Calculated properties

Within GGA-PBE, Zr2VN in #194 is found to have a net magnetization of 0.3 μB/atom.

Within DFT-LDA, Fe2CoCu in P2/m (+3.6% biaxial strain in the (001) plane, other dimensions held) is found to have a net magnetization of 1.7 μB/atom.

Within GGA-PBE, Fe4Co2PtNi in #12 (-2% biaxial strain in the (001) plane) is found to have a net magnetization of 1.8 μB/atom.

Within DFT-LDA, VPtS2Se2 in #156 is found to have a net magnetization of 0.2 μB/atom.

NbVO5 in #62 was studied in PBE+U, where its net magnetization equals 0.0 μB/atom.

A 2D form of Zr2VTiSe8 was studied in GGA-PBE, where its net magnetization equals 0.1 μB/atom.

FeMn2CSi in P4/mmm was studied in GGA-PBEsol, where its net magnetization equals 0.4 μB/atom.

Within r²SCAN, MnFeNi4Pt2 in P-4m2 is found to have a net magnetization of 1.3 μB/atom.

ZrTiCl6 in #162 was studied in rev-vdW-DF2, where its net magnetization equals 0.1 μB/atom.

Within DFT-LDA, a 2D form of vanadium disulfide (on the lattice of WS2) is found to have a net magnetization of 0.0 μB/atom.

CdI2-type vanadium ditelluride (+2% uniaxial strain along [0001]) was studied in r2SCAN+rVV10, where its net magnetization equals 0.4 μB/atom.

A 2D form of chromium(III) bromide was studied in PW91, where its net magnetization equals 0.8 μB/atom.

Within GGA-PBEsol, CCoTS in #42 (+1% uniaxial strain along [010]) is found to have a net magnetization of 0.0 μB/atom.

Ti in Im-3m was studied in r²SCAN, where its net magnetization equals 1.4 μB/atom.

Within r²SCAN, NaNiOF2 in P-1 is found to have a net magnetization of 0.0 μB/atom.

MnFeNi6 in #123 (+1% uniaxial strain along [001]) was studied in GGA-PBE, where its net magnetization equals 1.2 μB/atom.